r2SCAN meta-GGA gives a Zn atom (bonded to 4 O; 3.77 Å from the defect) at interstitial H (charge +1; as a hydroxyl; nearest metals Ga at 2.3 Å, Zn at 2.4 Å, Zn at 2.5 Å, Zn at 2.5 Å and Ga at 2.9 Å) in amorphous InGaZnO4 of low density (5.53 g/cm³) (remark: not checked against measurements; a learned potential made the glass; without the cell's charged background, about 0.2 eV higher per unit of positive charge; with the core hole its sign may differ) a Zn 1s binding energy shift without final-state effects, relative to the Zn average in the defect-free film of 0.23 eV and an initial-state zinc 1s core-electron binding energy minus that of the same atom without the defect of -0.21 eV.

r2SCAN+rVV10 predicts that N2O adsorbed on chlorinated monoclinic HfO2(-111), with 2.3 terminal Cl and 6.9 bridging Cl per nm² (coverage 0.76 per nm², intact) (remark: not checked against measurements) has a binding energy to the surface (negative if bound) of -0.23 eV.

RPBE//rev-vdW-DF2 gives the reaction H2* → 2 H* on Ni/Si-terminated NiSi(111) precovered with 1.9 (EtCp) per nm² (1.54 nm² of surface per periodic cell) (remark: any barrier to entering the layer is left out) an Ea,app (from the gas-phase reactant) of 0.30 eV.

r2SCAN meta-GGA gives a Zn atom (bonded to 4 O; 3.67 Å from the defect) at an O vacancy holding one H (charge -1; as H on metal; the missing O was bonded to 3 Ga; nearest metals Ga at 1.5 Å, Ga at 1.9 Å, Ga at 2.0 Å, Zn at 2.5 Å and Zn at 3.4 Å) in amorphous Ga-Zn oxide (Ga:Zn = 1:2) (remark: such values missed their lab check; a learned potential made the glass; it may ionize in a larger cell; metals trap two of the electrons, and in HSE06 such forms are almost never as stable as charge +1) a C_Q(⁶⁷Zn) of 18.7 MHz and an electric field gradient asymmetry parameter of 0.32.

RPBE on r2SCAN geometries gives dissolved Sn in Ta4N5 in I4/m (rich limits set by the pure elements or spontaneous vacancies, ignoring other compounds) (remark: not checked against measurements) a Ta-rich equilibrium activation enthalpy of interstitial diffusion, with its most stable site as the zero of energy of 5.22 eV and a N-rich equilibrium activation enthalpy of interstitial diffusion, with its most stable site as the zero of energy of 6.78 eV.

RPBE on PBEsol geometries gives tungsten on the zirconium site at the prism-plane a-type edge dislocation in Zr in P63/mmc, no. 194 (slip vector 1/3⟨11-20⟩, slip plane (1-100), dislocation line parallel to [0001], linear defect density 1 per 10.2 Å) (remark: the same calculation in r2SCAN missed its lab check in other metals) a dislocation binding energy Eb (Eb > 0 means attraction) of 0.96 eV.

rev-vdW-DF2 gives cyclo[CH(O)CH2CH2CHCHCH2CH2CH]* + O* → cyclo[CCH(O)CH2CH2CHCHCH2CH2]* + OH* on Ir(100) (remark: not checked against measurements) a reaction energy with each species adsorbed separately of -1.01 eV.

r2SCAN on HSE06 geometries gives a sulfur dopant on an oxygen site next to a missing oxygen atom in alpha-quartz SiO2 (charge +1, spin 1/2, about C1 symmetry, nucleus: O with 2 Si at 1.61 Å, 1.61 Å from the atom with the most spin) (remark: this charge is never the stable one; in a test radical the isotropic part was over 25% off the all-electron value) a ¹⁷O isotropic hyperfine coupling constant of -55.2 MHz and an A_dip(¹⁷O) (A∥ = A_iso + 2A_dip) of -8.17 MHz.

optB86b-vdW on r2SCAN geometries gives manganese diffusing by the vacancy mechanism in Al2Pt in Fm-3m, no. 225 (occupying the Al lattice site, associated with a missing Al atom) (remark: the same calculation in r2SCAN missed its lab check) a diffusion activation energy at constant vacancy concentration of 0.90 eV.

r2SCAN meta-GGA predicts that a lead dopant on a magnesium site in MgO (N↑ − N↓ equivalent to 0 μB at q = +2 and 1 μB at q = +1) has a mass-weighted displacement ΔQ between charge states +2 and +1 of 1.14 amu^½ Å and a maximum atomic displacement between charge states +2 and +1 of 0.11 Å.

r2SCAN+rVV10 gives the band of the Ru-C stretch of CH2 bonded to C and Ru (mixed with the skeletal bend at CH bonded to two C, Pt and Ru; one mode per cell) at the reacting site after the step Pt(MeCp)Me3 → C9H15Pt* + H* (Pt(MeCp)Me3 dissociates at a C-H bond of the ring's methyl) on bare Ru(0001) (1.0 nm² cell) (remark: such values missed their lab check in r2SCAN+rVV10; the product may have lower forms) a ν̃_harm of 466 cm-1 and a harmonic vibrational frequency upon H-to-D isotopic substitution of 440 cm-1.

DD-PBE0 on r2SCAN+rVV10 geometries gives a perovskite (BaZrO3)_8 cell with Y occupying 1 and Ta occupying 1 of the Zr positions (most stable configuration found, cell and ions fully relaxed, P4/m symmetry) (remark: not checked against measurements) a calculated band gap of 4.75 eV.

r2SCAN meta-GGA predicts that an O atom (bonded to 3 Ga; 2.81 Å from the defect) at an O vacancy holding one H (charge +1; as H on metal; the missing O was bonded to 3 Ga; nearest metals Ga at 1.7 Å, Ga at 2.1 Å, Ga at 2.2 Å, Ga at 3.4 Å and Ga at 3.6 Å) in In-Ga-O in the amorphous phase (In:Ga at. ratio 1:5) (remark: such values missed their lab check; a learned potential made the glass; the structure isn't a minimum in HSE06) has an oxygen-17 quadrupolar coupling C_Q of 6.95 MHz and an electric field gradient asymmetry parameter of 0.11.

TASK on r2SCAN+rVV10 geometries predicts that a short-circuited metal-ferroelectric-metal capacitor with (001)-oriented Pca21 HfO2 and RuAl(110) electrodes (film: 8 cation layers, single domain, electrodes: CsCl-type RuAl strained to film, interfaces: abrupt, polarization reference: cubic fluorite) (remark: not checked against measurements) has a normal component of the electric field within the film (negative if directed against the polarisation) of 4.0 MV/cm.

G0W0@ωB97X-D3(BJ)//ωB97X-D3(BJ) gives gaseous Rh(Me-amd)(C2H4)2 (name: (N,N'-dimethylacetamidinato)bis(ethylene)rhodium) (remark: not checked against measurements) a binding energy of occupied level 25, counted from the highest, with levels of like energy grouped of 21.0 eV, a binding energy of occupied level 26, counted from the highest, with levels of like energy grouped of 22.8 eV, a binding energy of occupied level 27, counted from the highest, with levels of like energy grouped of 23.8 eV, a binding energy of occupied level 28, counted from the highest, with levels of like energy grouped of 26.4 eV and a binding energy of occupied level 29, counted from the highest, with levels of like energy grouped of 28.9 eV.

PBEsol ΔSCF on r2SCAN+rVV10 geometries predicts that a Cl atom (bonded to Ti, and to W of the surface; one of 4 alike) of intact adsorbed TiCl4 on bare W(110) (coverage 0.88 per nm²) (remark: not checked against measurements; at best metastable, as a reacted form is lower) has a ΔBE(Cl 2p3/2) vs. Cl bonded to Ti in TiCl4(g) (adsorbate-free surface work function Φ added) of -2.25 eV.